Computed values

Q: What does PBEsol on HSE06 geometries give for Ca on Al's site in alpha-Al2O3 (space group R-3c) (charge +1, spin 1, about C1 symmetry, nucleus: Al with 6 O at 1.80 to 2.05 Å, 2.0 Å from the atom with the most spin, mean of 2 alike)?
A: The quadrupole coupling eQVzz/h of ²⁷Al is 5.01 MHz and the net spin on the atom (in its Voronoi cell) is -0.005 electrons.

Task: estimate the PBEsol on HSE06 geometries result for a pair made of a C substitutional on N and a Mg substitutional on Al (C_N–Mg_Al) in 2H-AlN (charge -1, spin 1/2, about C3v symmetry, nucleus: Al with 3 N at 1.89 to 1.92 Å and 1 C at 1.91 Å, 1.91 Å from the atom with the most spin, mean of 3 alike).
Answer: quadrupole coupling eQVzz/h of ²⁷Al -7.10 MHz and net spin on the atom (in its Voronoi cell) 0.011 electrons